- monoclinic hafnium molybdate in C2/c: DFT-r2SCAN calculated least direct gap 3.39 eV
- SnSi7 in P-43m: DFT-HSE06 calculated least direct gap 0.71 eV